According to HSE, Ti3SnC2Se2 in P3m1 has a computed E_gap of 0.0 eV. According to B3LYP, AlKSe2 in I4/mcm (-2.4% biaxial strain in the (001) plane) has a computed E_gap of 4.4 eV.